NaSmCl4 (P-1) by r2SCAN+rVV10 → E_f -2.52 eV per atom
triclinic NiMn2Fe3(PO4)6 (P1) by r2SCAN+U → E_f -2.12 eV per atom
triclinic BaCu2P2S6 (P-1) by DFT (r2SCAN) → E_f -0.75 eV per atom
tetragonal Ta3S2 (I4/mmm) by r2SCAN+rVV10 → E_f -0.75 eV per atom
Na3HoEr2Te6 (C2/m) by r2SCAN+rVV10 → E_f -1.55 eV per atom
Fr3Be2F8 (R-3m) by DFT (r2SCAN) → E_f -3.00 eV per atom
rhombohedral Zr2AuAl3 (R-3m) by DFT (r2SCAN) → E_f -0.68 eV per atom
triclinic LiMnP4O12 (P1) by r2SCAN+U → E_f -2.38 eV per atom